Simulation summary

Formula	Symmetry	Theory	Remark	Result
FePt3Cu2	Cmmm	r2SCAN meta-GGA	metallic, and in good metals electrons carry most of the heat	Pugh ratio (K/G) 2.78; vl 4.52 km s⁻¹; sound velocity vT (shear mode) 2.23 km s⁻¹; average elastic wave velocity vm 2.50 km s⁻¹; characteristic Debye temperature Θ 312 K; minimum lattice thermal conductivity 0.87 W/(m·K)
CuTi6N4	Cmcm	r2SCAN meta-GGA	-	electric field gradient Vzz at Cu -2.16 ×10²¹ V/m²; asymmetry parameter of the electric field gradient at Cu 0.67; absolute value of the nuclear quadrupole coupling constant of copper 11.5 MHz; maximum copper nuclear quadrupole resonance (NQR) frequency 6.17 MHz